## tetragonal NaWO3 (100) (P4/mbm)
r2SCAN results
γ_surf: 1.39 J m-2

## tetragonal CoTiTaO6 (211) (P4_2nm), non-spin-polarized
r2SCAN+U results
remark: may be polar
γ_surf: 1.46 J m-2

## orthorhombic Ga4AsPS3 (100) (Pca2_1)
r2SCAN+rVV10 results
γ_surf: 0.62 J m-2

## triclinic Mg23SnN16 (001) (P1)
r2SCAN results
γ_surf: 1.24 J m-2

## NaAg3HfTe4 (P-43m), (311) surface
r2SCAN results
remark: perhaps lowered by a distortion
γ_surf: 0.36 J m-2

## orthorhombic Cs2SnO3 (111) (Cmcm)
r2SCAN results
γ_surf: 0.44 J m-2

## LaPd4B (Pnma), (011) surface
r2SCAN results
γ_surf: 1.39 J m-2

## triclinic Ti7F27 (010) (P1)
r2SCAN+U+rVV10 results
remark: may be polar
γ_surf: 0.30 J m-2

## rhombohedral KLa4Te5 (0001) (R-3m)
r2SCAN+rVV10 results
γ_surf: 0.49 J m-2

## triclinic Lu8O11 (113) (P-1)
r2SCAN results
γ_surf: 1.09 J m-2

## rhombohedral CuSc3SiS7 (0001) (R-3)
r2SCAN results
γ_surf: 0.21 J m-2

## orthorhombic LaNi2As2 (501) (Imm2), non-spin-polarized
r2SCAN results
γ_surf: 1.05 J m-2